Simulation summary

Compound	Space group	System	Theory	Remark	Result
monoclinic HfO2	-	Sr_Hf-Ti_Hf associate, charge state -2	r2SCAN	such values missed their lab check	initial-state O 1s ΔBE referenced to the defect-free host (1 atom, distance to defect center 3.2 Å, algebraic minimum over 2 nonequivalent sites at that distance) -1.06 eV; O 1s BE shift vs. defect-free bulk in the initial-state approximation (single atom 3.2 Å from the defect centre, higher-valued of 2 environments at this distance) -0.89 eV; initial-state ΔBE(O 1s) vs. defect-free crystal (single atom at r = 3.3 Å from defect center) -1.10 eV; initial-state ΔBE(O 1s) vs. defect-free crystal (single atom at r = 3.5 Å from defect center) -0.31 eV; initial-state O 1s ΔBE referenced to the defect-free host (1 atom, distance to defect center 4.0 Å, algebraic minimum over 2 nonequivalent sites at that distance) -0.77 eV; O 1s BE shift vs. defect-free bulk in the initial-state approximation (single atom 4.0 Å from the defect centre, higher-valued of 2 environments at this distance) -0.32 eV
monoclinic ZrO2	P21/c	Y on Zr's site next to a vacancy of O, charge -1, on the O site with 3 Zr at 2.05 to 2.16 Å	r2SCAN	such values missed their lab check	initial-state ΔBE(O 1s) vs. defect-free crystal (single atom at r = 2.2 Å from defect center) -0.28 eV; initial-state ΔBE(O 1s) vs. defect-free crystal (single atom at r = 2.3 Å from defect center) -0.35 eV; initial-state ΔBE(O 1s) vs. defect-free crystal (single atom at r = 2.4 Å from defect center) -0.41 eV; initial-state ΔBE(O 1s) vs. defect-free crystal (single atom at r = 2.7 Å from defect center) -0.41 eV; initial-state ΔBE(O 1s) vs. defect-free crystal (single atom at r = 2.9 Å from defect center) -0.37 eV; initial-state ΔBE(O 1s) vs. defect-free crystal (single atom at r = 3.1 Å from defect center) -0.06 eV